Computed values

We ran PBE0-D3(BJ)/SMD//B3LYP-D4 on the Si–N bond-breaking reaction between HF and Si(NH<sub>2</sub>)<sub>2</sub>(OH)-NHSiH<sub>3</sub> (silicon nitride in the cluster approximation) under aqueous conditions (no further explicit waters, etchant at 1 mol/L, associative path) (remark: this method missed its lab check) and found that its G(product complex) − G(separated reactants) at 25 °C is -65.8 kJ mol⁻¹.
When NH<sub>3</sub>-mediated hydrolytic Ge–Ge scission of Ge(OH)<sub>3</sub>-GeH<sub>3</sub>, a cluster model for germanium, in water (3 further explicit waters, etchant at 1 mol/L, associative path) is calculated with r2SCAN-D4/SMD//B3LYP-D4 (remark: this method missed its lab check), the G(product complex) − G(separated reactants) at 25 °C is 22.8 kJ mol⁻¹.
When the Si–N scission reaction between F⁻ and a water-solvated silicon nitride cluster (SiF<sub>3</sub>-N(SiH<sub>3</sub>)<sub>2</sub>) (2 further explicit waters, etchant at 1 mol/L, associative path) is calculated with PBE0-D3(BJ)/SMD//B3LYP-D4 (remark: this method missed its lab check), the G(product complex) − G(separated reactants) at 25 °C is -61.8 kJ mol⁻¹.
When Si–N bond cleavage in the silicon nitride cluster model Si(NHSiH<sub>3</sub>)(NH<sub>2</sub>)<sub>2</sub>-NHSiH<sub>3</sub> by two HF molecules in aqueous solution (3 further explicit waters, etchant at 1 mol/L, its parts already together, associative path) is calculated with PBE0-D3(BJ)/SMD//B3LYP-D4 (remark: this method missed its lab check), the G(product complex) − G(separated reactants) at 25 °C is -110.6 kJ mol⁻¹.
When the aqueous cleavage of the Zn-O bond of Zn(OH)(H2O)2-OGa(OH)2(H2O) (a cluster model of an oxide of In, Ga, Zn or Sn, such as IGZO or ITO) by water (3 further explicit waters, in pure water, hydrolysis) is calculated with PBE0-D3(BJ)/SMD//B3LYP-D4 (remark: this method missed its lab check; includes the metal's uptake of water; the metal may hold too few waters; forms with a further bridge, which can be much lower, were left out), the G(product complex) − G(separated reactants) at 25 °C is 2.7 kJ mol⁻¹.
We ran LC-ωPBE-D3(BJ)/SMD//B3LYP-D4 on aqueous-phase Al–O bond scission by HF<sub>2</sub>⁻ in the aluminum silicate model cluster [Al(OH)<sub>3</sub>-OSi(OH)<sub>3</sub>]⁻ (3 further explicit waters, etchant at 1 mol/L, a path on which the metal first binds the new group) (remark: this method missed its lab check; continuum solvation is poor at so high a charge; includes the metal's uptake of water; the metal may hold too few waters; forms with a further bridge, which can be much lower, were left out) and found that its G(product complex) − G(separated reactants) at 25 °C is -7.4 kJ mol⁻¹.
When the aqueous cleavage of the Si-Ge bond of Si(OH)3-Ge(GeH3)3 (a cluster model of SiGe) by F⁻ (3 further explicit waters, etchant at 1 mol/L, associative path) is calculated with LC-ωPBE-D3(BJ)/SMD//B3LYP-D4 (remark: this method missed its lab check), the G(product complex) − G(separated reactants) at 25 °C is -47.4 kJ mol⁻¹.
We ran ωB97M-V/C-PCM//B3LYP-D4 on HF<sub>2</sub>⁻-induced Ge–Ge cleavage of Ge(OH)<sub>2</sub>F-GeH<sub>3</sub> in water (cluster model for Ge) (3 further explicit waters, etchant at 1 mol/L, associative path) (remark: this method missed its lab check) and found that its G(product complex) − G(separated reactants) at 25 °C is -12.0 kJ mol⁻¹.